Simulation summary

[SG4] Ag2Nb2Se5S (space group Amm2, no. 38) (remark: doubtful: it includes the strain energy of another functional's geometry): formation energy referenced to the Cmcm phases of AgNbSe3 and AgNbS3 = -3.964 meV/atom